Computed values

Task: estimate the DFT (LDA) result for gallium aluminum antimonide (GaAlSb2) [#8].
Answer: electron band mass 0.04 m0

Task: estimate the DFT-PBEsol result for CaLi4P2 [C2/m] (remark: doubtful).
Answer: electron band mass 0.42 m0

Q: What does rVV10 give for an ultrathin sheet of SSb2Se2 [#160] (2-layer) (remark: doubtful: the gap is so narrow that the bands may be inverted)?
A: The electron band mass is 0.12 m0.

Task: estimate the DFT-HSE06 result for sodium lithium oxide (Na5LiO6) [#155].
Answer: electron band mass 0.61 m0

Q: What does DFT-r2SCAN give for Cu4GeHg2S4Se4Si [#1] (remark: doubtful: the gap is so narrow that the bands may be inverted)?
A: The electron band mass is 0.07 m0.

Task: estimate the DFT-PBEsol result for Ruddlesden-Popper Cd2Cl7Rb3.
Answer: electron band mass 0.42 m0

Task: estimate the DFT-r2SCAN result for zirconium platinum nickel germanide (Zr3Pt2NiGe3) [#44].
Answer: electron band mass 0.95 m0

Task: estimate the DFT-PBEsol result for silver aluminum gallium selenide (Ag4Al3GaSe8) [#1].
Answer: electron band mass 0.11 m0

Task: estimate the DFT-HSE06 result for NaSr2Pb2B3N6 [Fmmm].
Answer: electron band mass 0.45 m0

Task: estimate the DFT-PBEsol result for Mg2N4SiTi [#31].
Answer: electron band mass 1.30 m0

Q: What does PBEsol+U give for dittmarite-type H2KMnO5P (remark: not the ground state)?
A: The electron band mass is 0.46 m0.

Q: What does DFT-r2SCAN give for MgIn2Po4 [I-42m]?
A: The electron band mass is 0.04 m0.

Task: estimate the MGGAC result for BaTeSe2 [C2/c].
Answer: electron band mass 0.26 m0

Task: estimate the TASK result for Ge2SSe [#14].
Answer: electron band mass 0.26 m0

Q: What does HSE06+D3 give for an ultrathin sheet of In2SeTe [#8] (2-layer)?
A: The electron band mass is 0.35 m0.

Q: What does DFT-PBEsol give for AsBa2CdP [#46]?
A: The electron band mass is 0.41 m0.